{"compound": "monoclinic P21/c ZrO2 with 6.25% cation-site Yb doping and 1.56% of O sites vacant for charge compensation", "system": "stress-free, Zr30Yb2O63 SQS supercell, one configuration", "method": "r2SCAN meta-GGA", "remark": "not checked against measurements", "ΔE relative to the polar Pca2_1 phase [meV per formula unit]": -44.0}
{"compound": "amorphous In-Ga-Zn oxide (In:Ga:Zn = 1:4:1)", "system": "O atom (bonded to 2 In and 2 Ga at 1.90 to 2.39 Å), defect-free, quenched sample 1", "method": "HSE06 on r2SCAN geometries", "remark": "such values missed their lab check; a learned potential made the glass; the sign means little, as η is near 1", "nuclear quadrupole coupling constant C_Q of ¹⁷O [MHz]": 2.46}
{"compound": "In-Zn-O in the amorphous phase (In:Zn at. ratio 1:5)", "system": "O atom (neighbours Zn at 1.88 Å (which has 4 O), Zn at 1.91 Å (4 O), Zn at 1.91 Å (3 O); 3.13 Å from the defect) at an O vacancy (charge +1; the missing O was bonded to 4 Zn; nearest metals Zn at 1.8 Å, Zn at 2.1 Å, Zn at 2.3 Å, Zn at 2.6 Å and Zn at 3.6 Å)", "method": "LAK on r2SCAN geometries", "remark": "not checked against measurements; a learned potential made the glass; it may ionize in a larger cell; this form is never the stable one in HSE06", "isotropic component of the ¹⁷O hyperfine tensor [MHz]": -61.9, "smallest-magnitude ¹⁷O A-tensor principal component [MHz]": -52.6, "principal ¹⁷O HFCC (middle in magnitude) [MHz]": -52.7, "principal value of A(¹⁷O) with the largest magnitude [MHz]": -80.5}
{"compound": "the gas-phase dissociative electron attachment e⁻ + WF2Cl2 → WFCl2⁻ + F", "method": "CCSD(T)//ωB97X-D3(BJ)", "remark": "not checked against measurements; a ground state's spin is unsure", "thermodynamic energy threshold E_thr at 0 K [eV]": 3.42}
{"compound": "bare W(110) surface", "system": "ZrCl4 adsorbed on a full inhibitor layer of aniline (bound by aniline → C6H6N* + ½ H2; 2.0 per nm²), cell footprint 1.48 nm²", "method": "optB88-vdW//r2SCAN+rVV10", "remark": "not checked against measurements; the reference layer relaxed to a lower form", "ΔE_ads for the molecularly adsorbed state (negative = stable) [eV]": -2.09}
{"compound": "non-crystalline In–Ga–Zn oxide with [In]:[Ga]:[Zn] = 1:3:2", "system": "O atom (bonded to 1 Ga and 2 Zn; 1.89 Å from the defect) at interstitial H (charge +1; as a hydroxyl; nearest metals Zn at 2.5 Å, In at 2.7 Å, Zn at 2.8 Å, Ga at 3.0 Å and Zn at 3.0 Å)", "method": "r2SCAN meta-GGA", "remark": "such values missed their lab check; a learned potential made the glass; the sign means little, as η is near 1", "nuclear quadrupole coupling constant C_Q of ¹⁷O [MHz]": -3.58, "EFG asymmetry parameter η": 0.92}
{"compound": "gas-phase dissociative electron attachment e⁻ + MoCl4(NEt2) → MoCl4 + NEt2⁻", "method": "B2GP-PLYP-D3(BJ)//ωB97X-D3(BJ)", "remark": "not checked against measurements", "thermodynamic energy threshold E_thr at 0 K [eV]": 1.52}
{"compound": "bare tetragonal SrTiO3(001), TiO2-ended", "system": "etch step *OH + *OH → *O + H2O(g) (H2O forming from OH and a neighbouring OH; once the site has reacted with 2 HF), 1.21 nm² cell", "method": "r2SCAN+rVV10", "remark": "not checked against measurements", "desorption energy (E_des) of the gas-phase product [eV]": 0.54}
{"compound": "clean TiN (100) facet", "system": "reaction [C2H3O2]* + MoOCl4 → Cl* + [C2H3O2]MoOCl3* at a full inhibitor layer of acetic acid (bound by AcOH → C2H3O2* + ½ H2; 5.6 per nm²), 1.78 nm² slab cell, gas phase at 10 Pa", "method": "transition-state theory on optB88-vdW//r2SCAN+rVV10", "remark": "not checked against measurements; an unconfirmed saddle; each molecule is taken to wait as the bound ion; the adsorbed precursor is ionized, so this holds only at about one per cell; the product can fall back, so it assumes a further step that takes 1 s; with estimated vibrations", "log10(net TOF / s⁻¹) at 250 °C, without competing reactions": -10.2, "log10(net TOF / s⁻¹) at 400 °C, without competing reactions": -6.0, "log10(net TOF / s⁻¹) at 550 °C, without competing reactions": -6.5}
{"compound": "gaseous InHCl⁻", "system": "singlet, anion of: chlorohydridoindium", "method": "ωB97X-D3(BJ)", "E_ZPE [eV]": 0.124}
{"compound": "protonolysis reaction SiHCl3(g) + H2O2(g) → SiCl3OOH(g) + H2(g)", "method": "r2SCAN-D4//ωB97X-D3(BJ)", "molar reaction enthalpy ΔrH at T = 298 K [kJ/mol]": -89.6}
{"compound": "gas-phase dissociative electron attachment e⁻ + Sn(OH)(acac) → Sn(acac)⁻ + OH", "system": "acac: acetylacetonato", "method": "r2SCAN-D4//ωB97X-D3(BJ)", "remark": "not checked against measurements; a ground state's spin is unsure", "thermodynamic energy threshold E_thr at 0 K [eV]": 3.36}